LiSeAsO (space group Cm, no. 8) was studied in r²SCAN, where its E_f equals -1.05 eV per atom.